First-principles data

With PBEsol+DMFT, we obtain for rhombohedral CuCsF$_6$ (R-3, no. 148) (on the lattice of CsAuF6) a largest lasting moment of a d shell in the paramagnet of 0.000 μB and a largest instantaneous moment of a d shell of 1.105 μB.
With PBEsol+DMFT, we obtain for tetragonal Pt$_6$TiY (P4/mmm, no. 123) a largest lasting moment of a d shell in the paramagnet of 0.035 μB, a largest instantaneous moment of a d shell of 1.558 μB and a mass enhancement of the quasiparticles of 1.006.